At the PET-MAD-S 1.6 (machine-learned potential) level, a neutral C-on-N antisite in Zr2Nb2CN (P4mm) (24-atom cell, from the pure elements) shows a defect formation energy of 0.93 eV.
At the r²SCAN level, the (001) surface of PtGeTe (P213) (15.6 Å film) shows a mean distance to the nearest neighbour of 2.532 Å, a distance between the film's outermost nuclei of 14.27 Å and a shortest distance between two atoms of 2.385 Å.
At the r²SCAN level, a (10$\bar{1}$0) slab of NbMn$_{2}$ (#194) (slab thickness = 12.4 Å) shows a density of states within about 0.2 eV of the Fermi level of 1.361 states/eV per atom.
At the TPSS level, W substituting for Sc (6-fold site) in Sc2Ir (Fd-3m) (1 in 16) shows a density of states within about 0.4 eV of the Fermi level of 0.809 states/eV per atom.
According to r²SCAN, nickel incorporated on the palladium sublattice in Ba$_{8}$Pd$_{3}$Cu (#166) (on 1 of 6 sublattice sites) has a density of states within about 0.4 eV of the Fermi level of 0.769 states/eV per atom.
According to r2SCAN+rVV10, Hf$_{5}$Ru$_{6}$Sn (#71) has a density of states within about 0.4 eV of the Fermi level of 0.147 states/eV per atom.
At the HISS level, BaLaO (#129) (remark: doubtful: it relaxed to a cell whose proportions differ from the given one's by over 8%) shows a density of states within about 0.4 eV of the Fermi level of 0.864 states/eV per atom.
At the HSE06 level, a (100) slab of Rh$_{2}$AsBi (#14) (slab thickness = 7.6 Å) shows a work function of 4.38 eV.
At the r²SCAN level, a neutral Pt vacancy (10-fold site) in Pt5InBi (P4/mmm) (28-atom cell) shows a mean outward shift of the defect site's first shell of neighbours of -0.034 Å and a largest shift of a host atom of 0.124 Å.
According to r2SCAN+SOC, Sc$_{8}$Si$_{4}$Te$_{3}$Se (#166) (remark: doubtful: it includes the strain energy of another functional's geometry) has an energy of mixing from Sc2SiTe and Sc2SiSe in the R-3m structure of 12.47 meV/atom.
At the DD-RSH-CAM level, rutile SnO2 (P42/mnm) shows a computed widest gap near the Fermi level of 3.966 eV and a computed gap between filled and empty levels of 3.966 eV. Measurements on SnO2 (P42/mnm) find a band gap of 3.6 eV (bulk).
At the GGA-PBEsol level, nickel incorporated on the iron sublattice in MnFe$_{2}$ZnN (#123) (on 1 of 12 sublattice sites) shows a substitution energy of 0.03 eV.
At the r²SCAN level, a (100) slab of Ir$_{8}$Rh (#139) (slab thickness = 8.1 Å) shows a work function of 4.88 eV.
At the HSEsol+SOC level, a (11$\bar{2}$0) slab of Rb$_{3}$OI (#194) (slab thickness = 7.7 Å) shows an ionization energy of 2.98 eV.
At the r2SCAN+SOC level, HfAgGe$_{2}$ (#129) shows a density of states within about 0.2 eV of the Fermi level of 0.386 states/eV per atom.
At the HSE06 level, Co6LiZnGa4 (I4/mmm) shows an energy of formation of 0.08 eV/atom.